At the ωB97M-V//r²SCAN+rVV10 level, the reaction [C4H7O2]* + Mo(CO)6 → [C4H7O2]Mo(CO)5* + CO at a full inhibitor layer of butanoic acid (bound by nPrCOOH + OH* → C4H7O2* + H2O; 3.4 per nm²), less one molecule per cell, on a-SiO$_{2}$ slab with 4.1 surface OH per nm² (1.45 nm² surface unit cell) (remark: not checked against measurements; one patch of a glass that a learned potential made; the slab has a lower form) shows an energy of the adsorbed products relative to the separated reactants of 0.23 eV and a reaction energy between isolated reactants and isolated products of 0.25 eV.
According to DFT (LDA), polar orthorhombic (Pca21) ZrO2 with La on 12.5% of the cation sites, Ce on 6.25% of the cation sites and compensating vacancies on 3.12% of the O sites (stress-free, one quasi-random Zr26La4Ce2O62 cell) (remark: not checked against measurements; the polar phase is strongly distorted) has an a lattice parameter of 5.227 angstrom, a b-axis lattice constant of 5.135 angstrom and a c-axis lattice parameter of 5.137 angstrom.
According to DFT-HSE06, a Si dangling bond (three O back bonds) near the SiO$_{2}$/Si(001) interface (model 4) (z = 3.8 Å into amorphous SiO$_{2}$, with z = 0 at interface 1) (remark: one site in one model) has a net spin magnetic moment in charge state +1 of 0.00 μ_B, a shortest interatomic distance from the Si atom to a bonded neighbour, O, charge state +1 of 1.589 angstrom and a partial charge of the silicon atom from intrinsic atomic orbitals, charge state +1 of 1.85 e.
According to B2GP-PLYP-D3(BJ)//ωB97X-D3(BJ), Br⁻ formation from gaseous BBr$_{2}$I by electron-induced ion-pair dissociation, leaving BBrI⁺ (remark: not checked against measurements) has a thermochemical reaction threshold ΔE(0 K) of 7.80 eV.
According to DFT (LDA), Zn-Ti co-doped wurtzite GaN with 25% Zn and 25% Ti on the cation sites (relaxed lattice parameters and positions (zero stress), one Ga$_{24}$Zn$_{12}$Ti$_{12}$N$_{48}$ SQS, no configurational averaging) (remark: the same calculation in r2SCAN+rVV10 missed its lab check) has an ion-clamped dielectric constant perpendicular to c of 7.10 and a high-frequency dielectric constant parallel to the c axis of 7.36.
At the HSE06 on r²SCAN+rVV10 geometries level, 180° domain wall on (110) in ferroelectric orthorhombic Pca2_1 Hf$_{0.5}$Zr$_{0.5}$O$_{2}$ with Si substituted for Hf at the wall (with the tetragonal pattern reversed and the polar layers in register, cations ordered in planes that alternate along c, charge 0, defect at (0.5, 0.5, 0) of the non-polar parent's cell, one defect per 74 Å² of wall, wall moving with oxygen crossing the cation plane) (remark: not checked against measurements; depends on the cell's width; a well on the path isn't counted) shows an energy barrier for the domain wall to step through the defect in the easier direction of 0.458 eV, an activation energy of the single wall step that crosses the defect, taken in the harder direction of 0.768 eV, an overall barrier to wall passage through the defect, lower-barrier direction of 0.740 eV and an overall migration barrier of the domain wall past the defect in the harder direction of 1.145 eV.
At the PBE0-D3(BJ)//ωB97X-D3(BJ) level, the gas-phase dissociative ionization e⁻ + InCl2(Me-amd) → InCl2 + Me-amd⁺ (rearranged) + 2 e⁻ (Me-amd: N,N'-dimethylacetamidinato) (remark: not checked against measurements) shows a thermochemical reaction threshold ΔE(0 K) of 11.55 eV.
According to ωB97M-V//ωB97X-D3(BJ), the gas-phase dissociation Mo(EtCp)(CO)(NO)⁺ → Mo(EtCp)(CO)⁺ + NO (remark: not checked against measurements; far from the other functionals; the double hybrid and the other functionals disagree) has a reaction energy for dissociation at 0 K of 2.54 eV.
At the DFT-HSE06 level, a La atom occupying a Si lattice site (La$_{\mathrm{Si}}$) in 3C-SiC [F$\bar{4}$3m, cubic] (remark: not checked against measurements) shows a ZPL energy for hole capture by the -1 charge state of 1.32 eV, a relaxation energy E$_{rel}$ (hole capture, initial charge -1) of 0.49 eV, a mean phonon energy E$_{ph}$ for capture of a hole by the -1 charge state of 60 meV, a lower bound on the electron–phonon coupling strength (Huang–Rhys S) for hole capture at defect charge -1 of 8.2, a crossing-point barrier for nonradiative multiphonon hole capture by the center in charge state -1 of 0.35 eV and an emission peak energy for radiative hole capture in charge state -1 of 0.82 eV.
According to HSE06 on r²SCAN+rVV10 geometries, a slab model of the orthorhombic Pca21 ZrO$_{2}$ (010) surface (free-standing, 2 cation layers) (polar axis: c, adsorbates: none) (remark: not checked against measurements) has a parent bulk phase energy with the monoclinic (P21/c) bulk set to zero of 62.7 meV per cation.
According to ωB97M-V//ωB97X-D3(BJ), the gas-phase reaction CH3CH2OH + Si(OCH3)(OSiH3)3 → CH3OH + Si(OSiH3)3(OCH2CH3) (second reactant: a molecular model of a methoxy group; surface modeled: silica) has an Eckart tunneling correction factor for the highest transition state at 100 °C of 1.6, an Eckart tunneling correction factor for the highest transition state at 200 °C of 1.3, an Eckart tunneling correction factor for the highest transition state at 300 °C of 1.2 and an Eckart tunneling correction factor for the highest transition state at 400 °C of 1.2.
According to rev-vdW-DF2, one In atom filling a single Ta vacancy 4.0 Å beneath the Al-terminated (110) facet of Al$_{3}$Ta (remark: this method missed its lab check on pure metals) has an E$_{form}$(In_Ta) with respect to InH$_{3}$(g) − 3/2 H$_{2}$(g) and solid Ta of 0.38 eV.